## Ba2AuGa (R3m)
r2SCAN+rVV10 results
site moments (Ga): 0.05 μB

## TiNb2Pt (Ama2)
r²SCAN results
shear modulus: 99.9 GPa
Young's modulus: 258 GPa
Poisson ratio: 0.29
density: 10.6 g/cm³
hydrostatic bulk modulus: 205 GPa
universal anisotropy index: 0.36

## Au8Ga2Ge (C2/m)
r²SCAN results
nearest neighbours (Au–Ga): 2.56 Å
nearest neighbours (Au–Ge): 2.63 Å
nearest neighbours (Au–Au): 2.83 Å

## NiAuZn (Cm)
r²SCAN results
reflectance (450 nm): 56 %
reflectance (550 nm): 54 %
reflectance (633 nm): 58 %
reflectance (650 nm): 58 %